gaseous Se(OiPr)2⁺, doublet, cation of: diisopropoxoselenium
functional: ωB97X-D3(BJ)
shortest Se–O bond length (central atom to ligand): 1.685 Å
center-to-ligand d_max(Se–O): 1.706 Å
O–Se–O angle: 101 degrees